Formula  System  Theory  Remark  Result
amorphous InGaZnO4  O atom (bonded to 1 In, 1 Ga and 2 Zn; 3.18 Å from the defect) at interstitial H (charge +1; as a hydroxyl; nearest metals Zn at 2.3 Å, Zn at 2.3 Å, Zn at 2.5 Å, In at 2.6 Å and Ga at 2.9 Å)  HSE06 on r2SCAN geometries  such values missed their lab check; a learned potential made the glass  oxygen-17 quadrupolar coupling C_Q 3.16 MHz
amorphous gallium zinc oxide with an atomic Ga:Zn ratio of 5:1  O atom (bonded to 3 Ga; 3.55 Å from the defect) at an O vacancy holding one H (charge +1; as H on metal; the missing O was bonded to 3 Ga; nearest metals Ga at 1.8 Å, Ga at 2.2 Å, Ga at 2.4 Å, Ga at 3.3 Å and Ga at 3.5 Å)  LAK on r2SCAN geometries  such values missed their lab check; a learned potential made the glass  oxygen-17 quadrupolar coupling C_Q 5.24 MHz
a-InGaZnO (In:Ga:Zn = 1:3:2)  O atom (bonded to 1 In, 1 Ga and 1 Zn; 2.57 Å from the defect) at interstitial H (charge -1; as H on metal; nearest metals Zn at 1.7 Å, Zn at 1.7 Å, Ga at 2.8 Å, Ga at 3.0 Å and Ga at 3.4 Å)  HSE06 on r2SCAN geometries  such values missed their lab check; a learned potential made the glass; usually not the lowest form at this charge  oxygen-17 quadrupolar coupling C_Q 4.96 MHz
amorphous indium zinc oxide with an atomic In:Zn ratio of 2:1  O atom (bonded to 2 In and 1 Zn at 1.91 to 2.12 Å), undefected host, quenched structure no. 1  HSE06 on r2SCAN geometries  such values missed their lab check; a learned potential made the glass  oxygen-17 quadrupolar coupling C_Q 4.74 MHz
amorphous indium zinc oxide with an atomic In:Zn ratio of 1:5  O atom (bonded to 1 In and 3 Zn; 3.15 Å from the defect) at an O vacancy holding one H (charge -1; as H on metal; the missing O was bonded to 4 Zn; nearest metals Zn at 1.8 Å, Zn at 1.9 Å, Zn at 2.4 Å, Zn at 2.6 Å and Zn at 3.2 Å)  r2SCAN  such values missed their lab check; a learned potential made the glass; it may ionize in a larger cell; metals trap two of the electrons, and in HSE06 such forms are almost never as stable as charge +1  oxygen-17 quadrupolar coupling C_Q -2.17 MHz; η (EFG) 0.46
amorphous In-Ga-Zn oxide (In:Ga:Zn = 1:3:6)  O atom (bonded to 1 Ga and 2 Zn; 2.64 Å from the defect) at an O vacancy (charge 0; the missing O was bonded to 2 Ga and 1 Zn; nearest metals Ga at 1.3 Å, Ga at 1.3 Å, Zn at 3.0 Å, Zn at 3.0 Å and Zn at 3.5 Å)  r2SCAN  such values missed their lab check; a learned potential made the glass; includes a lasting rearrangement of the glass  oxygen-17 quadrupolar coupling C_Q 4.32 MHz; η (EFG) 0.57
a-InGaZnO (In:Ga:Zn = 4:2:3)  O atom (bonded to 2 In and 1 Ga; 2.92 Å from the defect) at interstitial H (charge +1; as a hydroxyl; nearest metals Zn at 2.3 Å, Zn at 2.4 Å, Zn at 2.4 Å, In at 2.5 Å and Ga at 3.0 Å)  HSE06 on r2SCAN geometries  such values missed their lab check; a learned potential made the glass  oxygen-17 quadrupolar coupling C_Q 5.29 MHz
amorphous In-Ga-Zn oxide (In:Ga:Zn = 3:1:1)  O atom (bonded to 1 In, 1 Ga and 1 Zn; 2.96 Å from the defect) at interstitial H (charge -1; as a hydroxyl; nearest metals Zn at 2.5 Å, Ga at 2.5 Å, Zn at 2.5 Å, In at 2.6 Å and In at 2.8 Å)  HSE06 on r2SCAN geometries  such values missed their lab check; a learned potential made the glass; it may ionize in a larger cell; metals trap two of the electrons, and in HSE06 such forms are almost never as stable as charge +1; includes a lasting rearrangement of the glass  oxygen-17 quadrupolar coupling C_Q 4.87 MHz
amorphous In-Ga-Zn oxide (In:Ga:Zn = 1:1:2)  O atom (bonded to 1 Ga and 2 Zn; 2.95 Å from the defect) at an O vacancy holding one H (charge -1; as H on metal; the missing O was bonded to 2 Ga and 1 Zn; nearest metals In at 1.8 Å, Zn at 2.1 Å, Ga at 2.7 Å, In at 3.0 Å and Ga at 3.1 Å)  HSE06 on r2SCAN geometries  such values missed their lab check; a learned potential made the glass; it may ionize in a larger cell; metals trap two of the electrons, and in HSE06 such forms are almost never as stable as charge +1  oxygen-17 quadrupolar coupling C_Q 6.06 MHz
a-InGaZnO (In:Ga:Zn = 3:1:2)  O atom (bonded to 2 In and 1 Zn; to 3 In and 1 Zn without the defect; 2.61 Å from the defect) at an O vacancy holding two H (charge 0; as two H on metals; the missing O was bonded to 2 In and 1 Ga; nearest metals Ga at 1.8 Å, In at 2.1 Å, In at 2.4 Å, Ga at 3.4 Å and Zn at 3.5 Å)  HSE06 on r2SCAN geometries  such values missed their lab check; a learned potential made the glass  oxygen-17 quadrupolar coupling C_Q 5.05 MHz
amorphous In-Ga-Zn oxide (In:Ga:Zn = 2:1:2)  O atom (bonded to 2 In and 2 Zn; 3.09 Å from the defect) at an O vacancy holding two H (charge +2; as one H on metal and a hydroxyl; the missing O was bonded to 2 In and 2 Zn; nearest metals In at 2.2 Å, In at 2.6 Å, Zn at 2.7 Å, Zn at 3.0 Å and In at 3.8 Å)  r2SCAN  such values missed their lab check; a learned potential made the glass; the structure isn't a minimum in HSE06  oxygen-17 quadrupolar coupling C_Q 2.30 MHz; η (EFG) 0.47
a-InGaZnO (In:Ga:Zn = 2:1:1)  O atom (bonded to 2 In and 1 Ga; to 2 In and 2 Ga without the defect; 3.82 Å from the defect) at an O vacancy (charge +2; the missing O was bonded to 1 In, 2 Ga and 1 Zn; nearest metals Ga at 2.1 Å, Ga at 2.2 Å, In at 2.7 Å, Ga at 3.0 Å and Zn at 3.1 Å)  LAK on r2SCAN geometries  such values missed their lab check; a learned potential made the glass; includes a lasting rearrangement of the glass  oxygen-17 quadrupolar coupling C_Q 3.50 MHz
a-InGaZnO (In:Ga:Zn = 5:1:6)  O atom (bonded to 3 In and 1 Zn; 2.58 Å from the defect) at an O vacancy holding one H (charge +1; as H on metal; the missing O was bonded to 1 In, 1 Ga and 1 Zn; nearest metals Zn at 1.8 Å, Ga at 2.0 Å, In at 2.7 Å, Zn at 3.3 Å and Zn at 3.4 Å)  r2SCAN  such values missed their lab check; a learned potential made the glass  oxygen-17 quadrupolar coupling C_Q -1.36 MHz; η (EFG) 0.78
a-InGaZnO (In:Ga:Zn = 5:1:3)  O atom (bonded to 2 In and 2 Zn at 1.98 to 2.38 Å), undefected host, quenched structure no. 1  HSE06 on r2SCAN geometries  such values missed their lab check; a learned potential made the glass  oxygen-17 quadrupolar coupling C_Q 5.63 MHz
amorphous indium gallium oxide with an atomic In:Ga ratio of 1:5  O atom (bonded to 1 In and 2 Ga; 3.99 Å from the defect) at an O vacancy (charge +2; the missing O was bonded to 3 Ga; nearest metals Ga at 2.1 Å, Ga at 2.6 Å, Ga at 2.7 Å, Ga at 3.1 Å and Ga at 3.4 Å)  HSE06 on r2SCAN geometries  such values missed their lab check; a learned potential made the glass; includes a lasting rearrangement of the glass; the sign means little, as η is near 1  oxygen-17 quadrupolar coupling C_Q -2.56 MHz
amorphous In-Ga oxide (In:Ga = 1:1)  O atom (bonded to 2 In and 1 Ga; 2.68 Å from the defect) at an O vacancy holding one H (charge +1; as H on metal; the missing O was bonded to 1 In and 3 Ga; nearest metals Ga at 1.8 Å, In at 2.0 Å, Ga at 2.5 Å, Ga at 2.7 Å and Ga at 3.0 Å)  HSE06 on r2SCAN geometries  such values missed their lab check; a learned potential made the glass  oxygen-17 quadrupolar coupling C_Q 5.97 MHz